DFT results

| Formula | Symmetry | System | Theory | Remark | Result |
|---|---|---|---|---|---|
| TiMoReSe6 | Cm | -3.6% biaxial strain in the (010) plane | SCAN | - | electronic density of states near the Fermi level (within about 0.2 eV) 0.223 states/eV per atom |
| Bi2Te3-type In2Te3 | R-3m | - | rev-vdW-DF2 | - | electronic density of states near the Fermi level (within about 0.2 eV) 0.292 states/eV per atom |
| AuCuIn2Si4 | P3m1 | - | BLYP | doubtful: it includes the strain energy of another functional's geometry | E_form 0.41 eV atom⁻¹ |
| ordered Hf0.75Zr0.25O2 | Amm2 | - | evGW0@r²SCAN | - | calculated Eg 6.43 eV |
| Fe3PO7 | R3m | on the lattice of Ni3PO7 | r²SCAN | - | magnetic moment 1.36 μB/atom |
| Mg7CdO8 | R-3m | - | PBEsol | - | E_form -2.58 eV atom⁻¹ |
| Ti2PSb | P63/mmc | -2% uniaxial strain along [11-20] | r²SCAN | - | reflectance at 589 nm 43.02 %; real refractive index (589 nm) 3.103; extinction coefficient at 589 nm 2.224; real refractive index (193 nm) 1.806; extinction coefficient at 193 nm 2.274 |
| Ag2SbInTe4 | C2 | - | r²SCAN+D3(BJ) | doubtful: it includes the strain energy of another functional's geometry | E_form -0.10 eV atom⁻¹ |